Simulation summary

With r²SCAN on r²SCAN+rVV10 geometries, we obtain for a C atom (in C8H21N2Si; bonded to 3 H and C; one of 4 alike) of reacted SiH2(NEt2)2 (split into C8H21N2Si (on O) and H (on Mo)) on O(2×1)/Mo(110) with threefold-hollow adsorption at θ_O = 0.5 (coverage 0.55 × 10¹⁴ cm⁻²) (remark: other products may be lower; the hole is probably overscreened in this small cell) a q_Bader(C) with the core hole (hole charge included) of -1.09 e and an adsorbate's uptake of Bader electrons in response to core ionisation (overstates the charge transfer) of 0.21.
Calculations on a C atom (in C3H9Si; bonded to 3 H and Si; one of 3 alike) of reacted SiMe3Cl (split into C3H9Si (on Si) and Cl (on Si)) on bare Si(111), with adatoms and rest atoms (2×2) (coverage 0.65 per nm²) with r²SCAN on r²SCAN+rVV10 geometries (remark: the real surface's full reconstruction is left out; other products may be lower) yield an initial-state Bader charge of C (no core hole) of -0.74 e, a q_Bader(C) with the core hole (hole charge included) of -1.43 e, an adsorbate's uptake of Bader electrons in response to core ionisation (overstates the charge transfer) of 0.48 and a range of initial-state C 1s core-level shifts among like atoms (max − min) of 0.06 eV.
Calculations on a C atom (bonded to O and Co, and to O of the surface) of intact adsorbed Co(CO)3(NO) on hydroxylated (-111) surface of monoclinic HfO2 with 2.3 terminal and 2.3 bridging OH groups per nm² (coverage 0.76 × 10¹⁴ cm⁻²) with r²SCAN on r²SCAN+rVV10 geometries (remark: a bond of the surface opens; less sure, as electrons probably drifted into a level that the hole pulls down) yield a q_Bader(C) with the core hole (hole charge included) of 0.43 e and an adsorbate's uptake of Bader electrons in response to core ionisation (overstates the charge transfer) of 0.72.
With r²SCAN on r²SCAN+rVV10 geometries, we obtain for a C atom (bonded to H, 2 C and Zr) of intact adsorbed ZrCp(NMe2)3 on bare (0001) face of beta-Si3N4 (coverage 0.67 × 10¹⁴ cm⁻²) (remark: the surface is metastable, as it has a lower form; partly dissociated, with a bond stretched by over 18%) an initial-state Bader charge of C (no core hole) of -0.35 e, a q_Bader(C) with the core hole (hole charge included) of -1.26 e and an adsorbate's uptake of Bader electrons in response to core ionisation (overstates the charge transfer) of 0.26.
Calculations on a C atom (bonded to 2 H, O and C; one of 3 alike) of intact adsorbed (3-aminopropyl)triethoxysilane on bare Ru(0001) (coverage 0.63 per nm²) with r²SCAN on r²SCAN+rVV10 geometries yield an initial-state Bader charge of C (no core hole) of 0.48 e, a q_Bader(C) with the core hole (hole charge included) of -0.59 e, an adsorbate's uptake of Bader electrons in response to core ionisation (overstates the charge transfer) of 0.48 and a range of initial-state C 1s core-level shifts among like atoms (max − min) of 0.50 eV.
With DFT (r2SCAN), we obtain for Ga on Si's site next to Ga on Si's site in 4H-SiC [P63mc] (4H polytype, charge 0, on the Si site with 4 C at 1.89 to 1.90 Å, atom: C with 3 Si at 1.85 to 1.86 Å and 1 Ga at 1.98 Å, 2.0 Å from the defect) (remark: the ground state's spin is unsure) a ground-state partial charge on carbon from Bader analysis of -2.51 e and a defect-induced change in the Bader charge on carbon of 0.26 e.
With r²SCAN on r²SCAN+rVV10 geometries, we obtain for a C atom (in a molecule with no bond to the surface; bonded to 2 O and C) of intact adsorbed EtCOOH on TMS-functionalized α-cristobalite SiO2(101) with 2.4 O-TMS and 2.4 OH per nm² (coverage 0.61 × 10¹⁴ cm⁻²) (remark: one of several forms of this termination; at best metastable, as a reacted form is lower) an initial-state Bader charge of C (no core hole) of 1.61 e.